| formula | symmetry | case | theory | result |
|---|---|---|---|---|
| orthorhombic Pd7Au3Zn2 | Fmmm | - | r²SCAN | lattice constant a 5.669 Å; lattice constant b 7.607 Å; lattice constant c 17.04 Å |
| orthorhombic Pt8In2P | Cmmm | - | r²SCAN | lattice constant a 5.615 Å; lattice constant b 5.617 Å; lattice constant c 11.10 Å |
| ramsdellite-type titania | - | H atom occupying an O lattice site (H_O) (site 2 of 2), 1/16 substitution | r²SCAN | lattice constant a 9.462 Å; lattice constant b 2.960 Å; lattice constant c 4.926 Å; mean distance from the doped site to its 3 nearest neighbours 2.039 Å; change in volume per atom 1.444 % |
| A-type Y2O3 | P-3m1 | Cd substituting for Y, 1 in 18 | r²SCAN | lattice constant a 3.664 Å; lattice constant c 5.850 Å; mean distance from the doped site to its 7 nearest neighbours 2.530 Å; change in volume per atom 0.516 % |
| LaAu4Ga3 | P4/mmm | - | r²SCAN | lattice constant a 4.496 Å; lattice constant c 7.967 Å |
| monoclinic Ti2Te3 | C2/m | - | r²SCAN | lattice constant a 14.46 Å; lattice constant b 3.954 Å; lattice constant c 10.47 Å; density 6.243 g/cm³; mean distance to the nearest neighbour 2.749 Å; β of the conventional cell 121.7 ° |
| M-type GdTaO4 | C2/c | La substituting for Ta, 1 in 4 | GGA-PBEsol | lattice constant a 7.382 Å; lattice constant b 11.07 Å; lattice constant c 5.291 Å; mean distance from the doped site to its 4 nearest neighbours 2.333 Å; change in volume per atom 3.460 % |
| Ti4CuGaN2 | P-6m2 | - | r²SCAN | lattice constant a 2.984 Å; lattice constant c 13.11 Å; density 5.793 g/cm³; mean distance to the nearest neighbour 2.239 Å; shortest distance between two atoms 2.073 Å |